[DFT-HSE06] NbNiSi (P4/nmm): electronic density of states near the Fermi level (within about 0.2 eV) = 0.604 states/eV per atom